Computed values

1. LiLaSTe (space group P3m1): HSE06 volume 29 Å³/atom
2. AlCuSTe (space group #24): PBEsol bulk modulus 70 GPa
3. Al5RhTi (space group #123): PBEsol (remark: without LO-TO splitting) highest zone-center phonon 363 cm-1
4. Co2HfSi2 (space group #139), under biaxial strain of +1.5% in the (100) plane: HSE06 lowest optical phonon at the zone centre (negative if imaginary) 135.1 cm⁻¹